DFT results

LDA run on W5Al (space group P4/mmm) (remark: doubtful: it includes the strain energy of another functional's geometry) finished: E_form = 0.1 eV per atom
revTPSS run on cubic HfCu4Ga (space group F-43m, cubic) finished: E_form = -0.2 eV per atom
r²SCAN+SOC run on orthorhombic HfNbN2 (space group Pmmn, orthorhombic) (remark: doubtful: it includes the strain energy of another functional's geometry) finished: E_form = -1.5 eV per atom
r²SCAN run on tetragonal KAcSn2Se4 (space group I4/mmm, tetragonal) finished: E_form = -1.2 eV per atom
LDA run on orthorhombic La6SnPbO4 (space group Cmmm, orthorhombic) (remark: doubtful: it includes the strain energy of another functional's geometry) finished: E_form = -2.4 eV per atom
r²SCAN run on orthorhombic LaNi2SbAs (space group Cmcm, orthorhombic) finished: E_form = -0.8 eV per atom
r²SCAN run on trigonal Al2GaN2As (space group P3m1, trigonal) finished: E_form = -0.7 eV per atom
r²SCAN run on Ti3Al5 (space group P4/mmm) finished: E_form = -0.3 eV per atom
r²SCAN run on trigonal SrInP (space group P3m1, trigonal) finished: E_form = -0.8 eV per atom
LDA run on RbCdYCl6 (space group P312) (remark: doubtful: it includes the strain energy of another functional's geometry) finished: E_form = -2.0 eV per atom
PBEsol run on Cu2ZnSiS4 (space group Pmn21) finished: E_form = -0.6 eV per atom
HSE06 run on tetragonal ordered ZnSn0.5Ge0.5Sb2 (space group I-4, tetragonal) finished: E_form = -0.1 eV per atom